When AlHCl2 adsorbed on Al/Co-terminated CoAl(110) is calculated with detailed balance with unit sticking on RPBE//rev-vdW-DF2 (remark: the same calculation in rev-vdW-DF2 missed its lab check on binding energies), the log10 of the thermal desorption rate constant k_des in s⁻¹ at 200 °C is -4.0, the log10 of the thermal desorption rate constant k_des in s⁻¹ at 300 °C is -0.5 and the log10 of the thermal desorption rate constant k_des in s⁻¹ at 400 °C is 2.0.